Computed values

crystal, space group, theory, electron density of states mass [m_e], effective density of conduction states at 300 K [per cm³], distance to the next conduction band of its spin [eV], distance to the conduction bottom of the other spin [eV], hole mass [m_e], hole density of states mass [m_e]
Cs2PuB2O7, C2/c, DFT (r2SCAN), 9.7, 7.6e+20, 0.00, 0.45, 6.1, 5.2